First-principles data

We ran DD-r2SCAN on Al-site Ag (AgAl) in w-AlN (spin-polarized, total moment 1 μB at charge state -1 and 0 μB at charge state -2) (remark: such values missed their lab check) and found that its emission bandwidth at 0 K for electron capture by a center of charge -1 is 0.47 eV.